Calculations on the couple [WOCl(OH)₃(H₂O)]⁻(aq)/[WCl(OH)₅]²⁻(aq) with LC-ωPBE-D3(BJ)/SMD//B3LYP-D4 with no outer waters and a literature proton hydration energy (remark: the same calculation in ωB97M-V/SMD missed its lab check; the method's mean absolute error on like measurements is 0.44 V) yield a standard electrode potential relative to the standard hydrogen electrode (SHE) of -1.48 V.

With r2SCAN, we obtain for an O atom (bonded to 1 In and 3 Zn; to 2 In and 3 Zn without the defect; 2.66 Å from the defect) at an O vacancy holding one H (charge +1; as H on metal; the missing O was bonded to 4 Zn; nearest metals Zn at 1.9 Å, Zn at 1.9 Å, Zn at 2.1 Å, Zn at 2.6 Å and Zn at 3.2 Å) in a-In-Zn-O (cation ratio In:Zn = 1:5) (remark: not checked against measurements; a learned potential made the glass; without the cell's charged background, about 0.2 eV higher per unit of positive charge; with the core hole its sign may differ) an O 1s XPS binding energy shift (initial-state approximation) referenced to the mean of all O sites in the defect-free film of 0.21 eV and an initial-state O 1s core-level shift (CLS) from the same atom's binding energy in the pristine structure of 0.17 eV.

With r2SCAN ΔSCF on r2SCAN+rVV10 geometries, we obtain for a surface C atom (bonded to H and 3 Si; level with the adsorbate-free surface's top heavy atom) beside reacted H2S (split into SH (on Si) and H (on C)) on bare 4H-SiC(11-20) (coverage 0.93 per nm²) (remark: its lab check passed, but had no case like this; other products may be lower) a C 1s core ionization energy (relative to the vacuum level of the surface with no adsorbate, calibrated using one experimental peak) of 288.55 eV, a ΔBE(C 1s) vs. the substrate peak of 0.74 eV, an initial-state part of BE(C 1s) − BE(substrate C 1s) of 0.38 eV and a final-state component of the C 1s CLS (referenced to the substrate line) of 0.36 eV.

With r2SCAN with semicore states, we obtain for an O atom (bonded to 3 Ga at 1.82 to 1.91 Å) in amorphous 2:3:1 indium-gallium-zinc oxide (undefected host, quenched structure no. 6) (remark: such values missed their lab check; a learned potential made the glass) a ¹⁷O quadrupolar coupling constant C_Q of 5.13 MHz.

Calculations on the Tiᵢ defect in hexagonal tantalum nitride TaN (P6̄2m, #189) with PBEsol on r2SCAN geometries (remark: not checked against measurements; may not be converged with the cell's size) yield a dissolution energy of Ti, referenced to bulk Ti of 8.01 eV.

Calculations on the (Ca_La + Hf_Al) complex in rhombohedral LaAlO₃ (energetically preferred configuration in each charge state) with HSE06 (remark: rough, as the host's stress is far from linear; depends on the cell's size; not checked against measurements) yield an algebraically smallest eigenvalue of Pij, the elastic dipole tensor, in the 0 charge state (positive if the crystal expands) of 2.1 eV, a median of the three elastic dipole tensor eigenvalues for the defect with charge 0 (positive when the crystal tends to expand) of 16.3 eV and a largest principal value of the elastic dipole tensor in charge state 0 (positive for lattice expansion) of 31.2 eV.

With HSE06, we obtain for the (Li_Ga + Hᵢ) complex in monoclinic Ga₂O₃ (Ga sublattice position coordinated by 4 O atoms, mean separation 1.84 Å, total spin magnetization 1 μB (charge state +2), 2 μB (charge state +1)) (remark: the same atoms are lower as another defect; from an extrapolated curve; such values missed their lab check) a Franck–Condon relaxation energy in charge state +1 after a vertical transition from charge state +2 of 4.17 eV and a Huang–Rhys factor in charge state +1, starting from the geometry of charge state +2 of 130.

Calculations on the protonolysis reaction Si(OCH₃)₄(g) + HCOOH(g) → Si(OCH₃)₃(OCHO)(g) + CH₃OH(g) with ωB97X-D3(BJ) yield an activation entropy ΔS‡ at 298 K and 1 bar for the singlet pathway from isolated reactants of -212.7 J/(mol K) and a zero-point energy correction to the activation enthalpy from separated reactants (singlet pathway) of 8.8 kJ mol⁻¹.

With PBEsol, we obtain for Cl diffusion along the coincidence interface of Mo(110) with bcc Ta(110) (9:8 surface unit cells, twist angle 19.5°, in-plane strain in Ta of 1.1% and 1.1%) (remark: the same calculation in r2SCAN missed its lab check; an idealized interface; metastable, as the host can rebuild around the defect; the defect probably lies lower away from the interface; an atom of the conductor has entered the other material) a Cl interstitial(cy) migration barrier along [1̄11] of 0.61 eV and a Cl interstitial(cy) migration barrier along [11̄2] of 0.61 eV.

Calculations on the (Ca_Hf + W_Hf) complex in baddeleyite-type HfO₂ (charge -1, spin 1/2, about C1 symmetry, nucleus: W with 7 O at 1.90 to 2.22 Å, part of the defect and with the most spin) with DD-PBE0 on HSE06 geometries (remark: transition-metal guests' couplings missed their lab check; much of the isotropic part may be the PAW potential's error; the PAW potential made test molecules' isotropic parts too large; the orbital term is left out, and may be large; the isotropic part lacks core polarization) yield an A_iso(¹⁸³W) of -197 MHz.

With HSE06 on r2SCAN geometries, we obtain for an O atom (neighbours Zn at 1.96 Å (which has 4 O), In at 2.11 Å (5 O), In at 2.20 Å (4 O), In at 2.27 Å (6 O); 2.42 Å from the defect) at an O vacancy with one H 2.6 Å away (charge 0; as H on metal; the missing O was bonded to 3 In; the metals nearest to the vacant site are In at 2.0 Å, In at 2.1 Å, In at 2.3 Å, Zn at 3.3 Å and Zn at 3.3 Å) in amorphous In-Zn oxide (In:Zn = 5:1) (remark: a learned potential made the glass; it may ionize in a larger cell; this form is never the stable one in HSE06) a s-projected atomic spin population (PAW sphere) of 0.012 electrons and a spin-up minus spin-down p occupancy of the atom's PAW sphere of 0.067 electrons.

Calculations on a Zn atom (bonded to 3 O; to 4 O without the defect; 1.92 Å from the defect) at an O vacancy (charge 0; the missing O was bonded to 1 Ga and 2 Zn; nearest metals Zn at 1.5 Å, Ga at 1.7 Å, Zn at 1.9 Å, Ga at 3.2 Å and In at 3.6 Å) in amorphous 1:4:1 indium-gallium-zinc oxide with LAK on r2SCAN geometries (remark: such values missed their lab check; a learned potential made the glass; includes a lasting rearrangement of the glass; the sign means little, as η is near 1) yield a ⁶⁷Zn NMR quadrupolar coupling parameter C_Q of -29.6 MHz.

With optB86b-vdW on r2SCAN geometries, we obtain for Sb dissolved in cubic W (Pm3̄n, #223) (remark: the same calculation in r2SCAN missed its lab check on differences between solutes) an activation energy for vacancy-mediated diffusion at equilibrium, referenced to the most stable site of 5.88 eV.

With r2SCAN, we obtain for monolayer α-In₂Se₃-type Ga₂S₂Se whose planes run S, Ga, S, Ga, Se from the bottom (polar phase with the 4-coordinated metal on the bottom, coherent switching, fixed cell) (remark: not checked against measurements) a ferroelectric switching barrier from the polar form of 65.74 meV per 5-atom cell and a switching barrier, reversed → polar form of 37.71 meV per 5-atom cell.

Calculations on the gas-phase ligand exchange Al(CH3CH(CH3)O)(CH3)2 + GeH4 → AlH(CH3)2 + GeH3OCH(CH3)2 with transition-state theory with Eckart tunneling on PW6B95-D3(BJ)//ωB97X-D3(BJ) (remark: not checked against measurements; in ωB97M-V at 300 °C it's limited by the products' separation, so only an upper bound) yield a log10(k∞/cm³ molecule⁻¹ s⁻¹) at 100 °C of -25.4, a log10(k∞/cm³ molecule⁻¹ s⁻¹) at 200 °C of -21.7, a log10(k∞/cm³ molecule⁻¹ s⁻¹) at 300 °C of -19.3 and a log10(k∞/cm³ molecule⁻¹ s⁻¹) at 400 °C of -18.0.

With r2SCAN-D4//ωB97X-D3(BJ), we obtain for the gas-phase ligand exchange WH3(O)Cl + SiH4 → WH4(O) + SiH3Cl (remark: not checked against measurements; the saddle lies below the separated products) a Δ‡H at 298 K (singlet PES, referenced to separated reactants) of 65.3 kJ mol⁻¹.